First-principles data

r2SCAN meta-GGA run on Sn₆Ge₅Si (space group P3m1) finished: unit-cell parameter a = 4.305 angstrom, lattice parameter c = 21.43 angstrom